Calculated properties

| Formula | Space group | System | Functional | Ionization potential (IP) [eV] |
|---|---|---|---|---|
| ordered Mg₀.₅Zn₀.₅Se (112̄0) surface | R3m | 6.1 Å thick | PBEsol | 5.8 |